When the reaction SiH3Cl(g) → SiH2Cl* + H* (dissociative adsorption) at the two atoms of one dimer (bare Ge and bare Ge) on clean Si(001)-2×1 (2.36 nm² cell) is calculated with rev-vdW-DF2//r2SCAN+rVV10 (remark: r2SCAN+rVV10 missed its lab check on barriers), the barrier height referenced to the adsorbed state is 0.62 eV, the apparent activation energy (TS relative to the separated reactants) is 0.19 eV, the barrier for the reverse reaction is 1.61 eV and the maximum uphill energy along the reaction pathway, from any state to any later one is 0.62 eV. We ran rev-vdW-DF2//r2SCAN+rVV10 on the reaction O-H* + MoF6 → O-MoF5* + HF on amorphous SiO$_2$ with a methylated surface, used as a model of SiOCH, having 2.8 Si-CH$_3$ and 1.4 OH per square nanometer (1.45 nm² cell) (remark: r2SCAN+rVV10 missed its lab check on barriers; one patch of a glass that a learned potential made; the slab may have a lower form) and found that its surface reaction barrier starting from the adsorbed state is 0.90 eV and its apparent barrier (transition state vs. separated reactants) is 0.50 eV. We ran RPBE//r2SCAN+rVV10 on the reaction SiH3CH3(g) → SiH2CH3* + H* (dissociative adsorption) at the two atoms of one dimer (bare Si and bare Si) on clean strained-Si (001) surface (2×1, +1.5% in-plane strain) (2.44 nm² cell) (remark: r2SCAN+rVV10 missed its lab check on barriers) and found that its barrier height referenced to the adsorbed state is 0.28 eV, its apparent activation energy (TS relative to the separated reactants) is 0.20 eV and its barrier for the reverse reaction is 1.91 eV. We ran r2SCAN+rVV10 on the reaction CHO2* + H2O → HCOOH + OH* at a full inhibitor layer of HCOOH (bound by HCOOH + NH2* → CHO2* + NH3; 4.3 per nm²) on a-Si$_3$N$_4$ with 4.3 NH$_2$/nm² and 4.3 NH/nm² (1.16 nm² cell) (remark: this method missed its lab check on layers' densities and losses; its edge-sharing tetrahedra may be unusually reactive; one patch of a glass that a learned potential made; the slab has a lower form) and found that its surface reaction barrier starting from the adsorbed state is 0.78 eV, its apparent barrier (transition state vs. separated reactants) is 0.21 eV, its energy change of reaction from isolated reactants to adsorbed products is -0.29 eV, its ΔE$_r$ for non-interacting reactants going to non-interacting products is -0.11 eV and its by-product desorption energy is 0.18 eV. When the reaction SiH2Cl2(g) + H* → SiH2Cl* + HCl(g) (exchange with a surface group; the two bonds swap partners) at a surface Ge atom on H-covered Ge(111) (1.25 nm² cell) is calculated with RPBE//r2SCAN+rVV10 (remark: not checked against measurements), the barrier height referenced to the adsorbed state is 2.15 eV, the apparent activation energy (TS relative to the separated reactants) is 2.34 eV, the backward barrier from the adsorbed products is 1.58 eV and the overall activation energy, largest rise from any state to a later one, with desorption included is 2.34 eV. We ran RPBE//r2SCAN+rVV10 on the reaction C (second layer) + Si (top layer) → C (top layer) + Si (second layer) (direct exchange between the top two layers; the two bonded atoms swap places directly, with no adatom or vacancy to help) on hydrogen-passivated silicon (001) 2×1 surface at +3.0% strain parallel to the surface (2.51 nm² cell) (remark: not checked against measurements; a spin crossing wasn't calculated; a structure isn't fully relaxed; its electronic state is in doubt) and found that its barrier height is 2.64 eV and its barrier for the reverse reaction is 3.31 eV. We ran HSE06-D3(BJ)//r2SCAN+rVV10 on the reaction Mo(MeCp)(CO)2(NO) → Mo(MeCp)(CO)(NO)* + CO (Mo(MeCp)(CO)2(NO) = dicarbonyl(methylcyclopentadienyl)(nitrosyl)molybdenum) on amorphous Al$_2$O$_3$ with 7.2 OH per 100 Å² of surface (1.11 nm² cell) (remark: r2SCAN+rVV10 missed its lab check on barriers; one patch of a glass that a learned potential made; the slab has a lower form) and found that its surface reaction barrier starting from the adsorbed state is 1.31 eV and its apparent barrier (transition state vs. separated reactants) is 0.13 eV.